{"formula": "N at the (11-23)[1-100] symmetric tilt grain boundary in hcp Ru", "case": "interstitial, 1.21 solute atoms per nm²", "xc": "LAK + Landauer transport", "remark": "the same calculation in r2SCAN missed its lab check on pure metals' clean boundaries; may not be converged", "specific resistance added to the clean boundary's [fΩ m²]": -0.048, "specific resistance [fΩ m²]": 0.609, "mean electron reflection probability [%]": 51.6, "Landauer conductance per area [×10¹⁵ S/m²]": 0.8473}
{"formula": "SiHCl* → SiH* + Cl* on the Si-terminated NiSi₂(111) surface", "xc": "RPBE//rev-vdW-DF2", "remark": "not checked against measurements", "reaction energy (each species adsorbed separately) [eV]": -0.20}
{"formula": "BBr₂I → BBrI + Br (gas phase)", "xc": "ωB97M-V//ωB97X-D3(BJ)", "remark": "not checked against measurements", "bond dissociation energy at 0 K [eV]": 4.21}
{"formula": "reaction MoBr₄(g) + 2 Si₂H₆(g) → MoSi₂(s) + 2 SiBr₂(g) + 6 H₂(g)", "xc": "CCSD(T) with measured sublimation enthalpies and rev-vdW-DF2's formation energy of the solid", "reaction enthalpy at 298 K [eV]": -2.50}
{"formula": "hydroxylated anatase TiO2(001), with 4.7 terminal OH per nm², after replacing 0.8 OH per nm² by Br", "case": "reaction OH(surface) + 1/2 Br2(g) → Br(surface) + 1/2 O2(g) + 1/2 H2(g), 1.28 nm² cell", "xc": "RPBE//r²SCAN+rVV10", "remark": "not checked against measurements; a rebuilt layer, which a real surface needn't reach", "mean reaction energy (from zero up to this coverage) [eV]": 1.77}
{"formula": "gaseous Mg(allyl)⁺", "case": "singlet, cation of: (allyl)magnesium", "xc": "ωB97X-D3(BJ)", "shortest Mg-C distance (center to ligand) [Å]": 2.054, "longest Mg-C distance (center to ligand) [Å]": 2.260}
{"formula": "a-InGaZnO (In:Ga:Zn = 1:3:2)", "case": "Zn atom (bonded to 4 O at 1.92 to 2.16 Å), pristine structure from quench run 5", "xc": "HSE06 on r²SCAN geometries", "remark": "such values missed their lab check; a learned potential made the glass", "quadrupole coupling C_Q of ⁶⁷Zn [MHz]": 24.6}
{"formula": "atomic Cl adsorbed on Sc/Si-terminated ScSi(010) (axes c < a < b)", "xc": "optB88-vdW//rev-vdW-DF2", "remark": "the same calculation in rev-vdW-DF2 missed its lab check on binding energies; the program warned about an electronic state", "harmonic free energy of adsorption at 10 Pa (200 °C) [eV]": -3.89, "harmonic free energy of adsorption at 10 Pa (300 °C) [eV]": -3.69, "harmonic free energy of adsorption at 10 Pa (400 °C) [eV]": -3.49}